Computed values

PdRuSi4(11-20) [R-3m, #166], 6.1 Å thick / DFT-PBE / mean distance to the nearest neighbour 2.419 Å / distance between the film's outermost nuclei 4.122 Å / shortest distance between two atoms 2.376 Å